DFT results

Crystal & Space group & System & Method & Remark & Result \\
\hline
Ti-V-Bi compound Ti$_{4}$VBi$_{2}$ & I4/mcm & - & MACE-MPA-0 (machine-learned potential) & - & heat of formation -0.1 eV atom⁻¹ \\
ZnGaNO & Pmc2$_{1}$ & (010) surface plane, 16.7 Å thick & r2SCAN & - & ionization potential (IP) 6.0 eV \\
Cs$_{4}$Li$_{3}$AgTi$_{2}$Te$_{8}$ & C2 & - & r2SCAN & - & effective mass of electrons 1.72 mₑ \\
Pt-Au compound PtAu$_{4}$ & I4/m & neutral Pt interstitial (Pt$_{\mathrm{i}}$), 30-atom supercell, Pt-rich conditions & r2SCAN+rVV10 & - & energy of formation 3.9 eV \\
γ-gallium monoselenide & - & Ga-site vanadium (site 2 of 2), doped with 7.14% vanadium & r2SCAN+rVV10 & - & unit cell dimension a 3.765 angstrom; lattice parameter c 24.11 angstrom; average nearest-neighbor distance at the 4-coordinate dopant site 2.468 angstrom; relative change in volume per atom 0.532 % \\
V-Co compound V$_{5}$Co & Cmmm & (010) surface plane, 18.3 Å thick & HSE06 & - & electronic DOS in a window of about ±0.2 eV centered on the Fermi energy 0.676 states/eV per atom \\
yttrium hafnium antimonide (YHfSb) & P4/nmm & (001) surface plane, 8.1 Å thick & LDA & doubtful & electronic DOS in a window of about ±0.2 eV centered on the Fermi energy 0.879 states/eV per atom \\
AlB4N4As & I-4m2 & neutral As vacancy, 50-atom cell, from the pure elements & HSE06 & doubtful: it includes the strain energy of another functional's geometry & energy of formation -2.9 eV \\
barium strontium gallium silicide (BaSr$_{2}$Ga$_{2}$Si$_{2}$) & Immm & (100) surface plane, 10.4 Å thick & HSE12s & - & electronic DOS in a window of about ±0.2 eV centered on the Fermi energy 0.631 states/eV per atom \\
Pb$_{4}$CdS$_{3}$Se$_{2}$ & I4mm & (100) surface plane, 8.4 Å thick & LDA & - & ionization potential (IP) 5.0 eV \\
Ba$_{2}$CdPoO$_{6}$ & Fm$\bar{3}$m & Po-site As (AsPo), 1 out of 4 & HSE06 & doubtful: it includes the strain energy of another functional's geometry & substitution energy -0.3 eV \\
lanthanum scandium rhodium silicide (LaScRhSi$_{2}$) & I$\bar{4}$m2 & - & HISS & - & theoretical E$_{gap}$ 0.0 eV \\
Sc-Mn-Ga compound Sc$_{6}$MnGa$_{5}$ & Immm & - & PBEsol & - & electronic DOS in a window of about ±0.4 eV centered on the Fermi energy 0.426 states/eV per atom; shear modulus (VRH average) 49.69 GPa; polycrystalline Young's modulus (Hill) 126.7 GPa; Hill-averaged Poisson ratio 0.275; longitudinal acoustic velocity (polycrystalline average) 5.486 km s⁻¹; v$_{t}$ (polycrystal) 3.055 km s⁻¹ \\
BrCl & Cmcm & neutral Br vacancy, 32-atom cell, Br-rich & r2SCAN+D3(BJ) & - & energy of formation 0.9 eV \\
AgCuIn2Te4 & I-42m & Cd substituting for Ag, 1 in 4 & PET-OMAD-S (machine-learned potential) & - & substitution energy -0.3 eV \\
V-Ir-Rh compound VIr$_{6}$Rh & P4/mmm & - & HSE06 & - & electronic DOS in a window of about ±0.4 eV centered on the Fermi energy 0.686 states/eV per atom \\
Zr-Pt-Ga compound Zr$_{2}$PtGa$_{2}$ & P4/mbm & (100) surface plane, 6.5 Å thick & HSE06 & doubtful: it includes the strain energy of another functional's geometry & surface energy γ 2.1 J/m^2 \\
K$_{6}$AsBi & P$\bar{6}$m2 & - & HISS & - & theoretical min. direct gap 0.768 eV \\
Ta2Si & I4/mcm & Bi substituting for Si, 1 in 8 & r2SCAN+SOC & - & electronic DOS in a window of about ±0.4 eV centered on the Fermi energy 0.521 states/eV per atom \\
tin lead selenide (SnPb$_{3}$Se$_{4}$) & Cm & - & rev-vdW-DF2 & doubtful: the cell and its end members may not have kept one structure & energy relative to the composition-weighted average of SnSe and PbSe in their Pnma forms 6.388 meV/atom \\
Sc2PdGa3 & P63/mmc & - & r2SCAN & - & electronic DOS in a window of about ±0.4 eV centered on the Fermi energy 0.718 states/eV per atom \\
barium copper sulfide (BaCu$_{3}$S$_{3}$) & R$\bar{3}$ & S-site Cl (ClS), 1 out of 12 & optB88-vdW & doubtful: the average over energy may be far from the value at the Fermi level itself, and can even change the other way & electronic DOS in a window of about ±0.4 eV centered on the Fermi energy 0.500 states/eV per atom \\
magnesium beryllium phosphide (MgBe$_{2}$P$_{2}$) & P$\bar{3}$m1 & (11$\bar{2}$0) surface plane, 5.4 Å thick & HSEsol & - & theoretical E$_{gap}$ 1.1 eV \\
lanthanum ruthenium silver carbide (La$_{2}$RuAgC) & P4/mmm & Ag-site Mg (MgAg), 1 out of 6 & r2SCAN & - & electronic DOS in a window of about ±0.4 eV centered on the Fermi energy 0.496 states/eV per atom \\
ullmannite nickel antimonide sulfide & - & (001) surface plane, 8.8 Å thick & r2SCAN & - & electronic DOS in a window of about ±0.2 eV centered on the Fermi energy 0.444 states/eV per atom \\
Ag-Al compound Ag$_{3}$Al & R$\bar{3}$m & (11$\bar{2}$0) surface plane, 5.8 Å thick & SG4 & - & WF 4.0 eV \\
La6P5S & C2/m & Y substituting for La (site 2 of 2), 1 in 18 & PET-MAD-S 1.6 (machine-learned potential) & - & substitution energy 0.1 eV \\
Ca$_{3}$PbGe$_{2}$O$_{8}$ & C2 & - & PBEsol & - & v$_{t}$ (polycrystal) 2.624 km s⁻¹; Debye temperature (elastic) 360.6 K \\
silver tin chloride (AgSnCl$_{3}$) & R$\bar{3}$ & (0001) surface plane, 12.0 Å thick & LDA & doubtful: it includes the strain energy of another functional's geometry & surface energy γ 0.0 J/m^2 \\
Pb$_{2}$SnSeTe$_{2}$ & P3m1 & (11$\bar{2}$0) surface plane, 6.7 Å thick & PBEsol & - & ionization potential (IP) 4.5 eV \\
Nb$_{2}$CN & P$\bar{6}$m2 & C-site Cl (ClC), 1 out of 8 & r2SCAN & - & substitution energy 2.7 eV \\
Y$_{4}$CSn$_{2}$ & I4/mmm & Sn-site Sb (SbSn), 1 out of 10 & PET-MAD-S 1.6 (machine-learned potential) & - & substitution energy -1.1 eV \\